DFT results

PBEsol predicts that Ge₂PN₃ [P2₁, No. 4] has a volume of 12.0 Å³/atom.
HSE06 gives the potassium iridium sulfide KIrS₂ [P-3m1, No. 164] a calculated band gap of 2.39 eV.
PBEsol gives intermetallic CrNi₂Rh [P4/mmm, No. 123] a net moment of 0.36 μB/atom.
PET-OMat-S (machine-learned potential) predicts that the strontium cadmium tin germanide Sr₃Cd₂SnGe [C2/m, No. 12] has a shear modulus (Hill average) of 14.00 GPa, a Young's modulus (Hill average) of 36.42 GPa, a highest zone-centre vibration of the computed cell of 166.1 cm⁻¹, an energy relative to the Imm2 order of -1.244 meV/atom, a Poisson's ratio (Hill average) of 0.301 and a longitudinal speed of sound in a polycrystal of 3.151 km/s.
PET-OMat-S (machine-learned potential) gives BaAgCu2 [R-3m] a lowest optical phonon at the zone centre (negative if imaginary) of 50.41 cm⁻¹.
PBEsol gives Sr12Ag2InGa [Cmmm] a density of states within about 0.4 eV of the Fermi level of 0.955 states/eV per atom.
rev-vdW-DF2 gives the tantalum chromium sulfide Ta₂CrS₆ [P-31m, No. 162] an energy of formation of -1.05 eV/atom.
r2SCAN gives the calcium molybdenum oxide CaMo₂O₄ [I4₁/amd, No. 141] a mean electron mass of 0.68 m_e.
PBEsol predicts that the zirconium vanadium copper silicide ZrVCu₂Si₄ [P4mm, No. 99] has a density of states within about 0.2 eV of the Fermi level of 0.263 states/eV per atom, a shear modulus (Hill average) of 104.6 GPa, a Young's modulus (Hill average) of 256.2 GPa, an elastic constant C11 of 273.1 GPa, an elastic constant C12 of 112.4 GPa and an elastic constant C13 of 99.89 GPa.
HSE06 predicts that Rb2PdNiH6 [P-3m1] has a volume of 15.3 Å³/atom.
PBEsol predicts that intermetallic PdIn₆ [P4/mmm, No. 123] has a volume of 24.0 Å³/atom.
vdW-DF predicts that CuAgSc₂S₃Te [Cm, No. 8] (remark: doubtful: it includes the strain energy of another functional's geometry) has an energy of formation of -1.16 eV/atom.